Simulation summary

We ran DD-r2SCANH on Na₂H₄ScO₄Cl (space group P4/nmm, no. 129) (with the lattice vectors of Na₂H₄AlO₄Cl) and found that its calculated smallest direct gap is 8.709 eV.

We ran DFT (PBEsol) on TaW2SiGe (space group Pmc21) and found that its density of states within about 0.4 eV of the Fermi energy is 0.612 states/eV per atom.

We ran DFT (PBEsol) on BaCaGeS₄ (space group P2₁/m, no. 11) and found that its hole conductivity effective mass (directional harmonic mean) is 0.635 m₀.

We ran rev-vdW-DF2+U on YZrCo₂ (space group P4/mmm, no. 123) and found that its density of states within about 0.2 eV of the Fermi energy is 0.803 states/eV per atom, its average vF is 3.126 10⁵ m/s, its spin polarization near the Fermi level is -9.14 % and its largest local spin magnetic moment μ_spin is 0.556 μB.

When LaLuAl₂O₆ (space group P4/mmm, no. 123) is calculated with OFR2, the calculated Eg is 3.31 eV.

We ran r2SCAN+rVV10 on PrMo₂Si₂C (space group P4/mmm, no. 123) (-2.25% (001) biaxial strain, out-of-plane dimension fixed) and found that its density of states within about 0.2 eV of the Fermi energy is 0.449 states/eV per atom, its E(ε) − E(0) is 27.33 meV per atom and its average in-plane stress (σxx + σyy)/2 (tensile > 0) is -12.66 GPa.

When Co₄Mn₃Fe (space group Im3̄m, no. 229) is calculated with DFT (r2SCAN), the volume is 11.5 Å³ per atom.

When SnNi2AuIn2 (space group Cmmm) is calculated with DFT (LDA), the density of states within about 0.2 eV of the Fermi energy is 0.521 states/eV per atom.

We ran SCAN on RuPdGe₂Si₂ (space group R3̄m, no. 166) and found that its density of states within about 0.2 eV of the Fermi energy is 0.395 states/eV per atom.

When rock-salt NbC (space group Fm-3m) is calculated with DFT (LDA) (remark: doubtful: it includes the strain energy of another functional's geometry), the formation energy per atom is -0.62 eV atom⁻¹. Measurements on it find a formation enthalpy of -138.1 kJ/mol, or -0.7157 eV/atom (cubic, 298 K).

We ran DFT (PBEsol) on BaLaPd₂As₂ (space group P3̄m1, no. 164) and found that its formation energy per atom is -1.13 eV atom⁻¹.

When Mn₂Ir₃Ge (space group P3̄m1, no. 164) (pressure: 6 GPa) is calculated with MACE-MPA-0 (machine-learned potential), the volume is 13.8 Å³ per atom.

When epsilon-Bi2O3 (space group Pccn) (-1% uniaxial strain along [100]) is calculated with DFT (r2SCAN), the median energy of optical excitations is 6.353 eV.

When Ca4TeSF4 (space group Cmmm) (+1.2% uniaxial strain along [010]) is calculated with DFT (r2SCAN), the volume is 18.3 Å³ per atom.

When HfSnSe4 (space group P-1) (P-1 order with 50% unlike pairs) is calculated with HSE06+D3(BJ), the calculated Eg is 1.14 eV.

We ran DFT (PBEsol) on WIrO₄ (space group Cmmm, no. 65) (ε_biax = +1% in the (100) plane) and found that its volume is 11.2 Å³ per atom.